Simulation summary

Formula & Symmetry & Method & Energy of mixing from Nb and W in the Im-3m structure [meV/atom] & Poisson's ratio (Hill average) & Longitudinal speed of sound in a polycrystal [km/s] & Transverse speed of sound in a polycrystal [km/s] & Elastic Debye temperature [K] \\
\hline
cubic Nb1 W3 & Fm-3m & GGA-PBE & -70.45 & 0.309 & 5.151 & 2.710 & 354.2 \\